First-principles data

a-InGaZnO4 (cooling rate 270 K/ps), In atom (with a share of the trapped electrons; neighbours O at 2.09, 2.14, 2.15 and 2.44 Å; nearest metal In at 2.86 Å; 2.17 Å from the defect) at an O vacancy (charge 0; the missing O was bonded to 2 In and 1 Ga; nearest metals In at 1.0 Å, In at 2.2 Å, Ga at 2.9 Å, Ga at 3.4 Å and Zn at 3.7 Å) | LAK ΔSCF on r2SCAN geometries (remark: not checked against measurements; a learned potential made the glass; the structure isn't a minimum in HSE06) | core-level In 3d binding-energy shift (relative to its element's mean in the defect-free film) -0.58 eV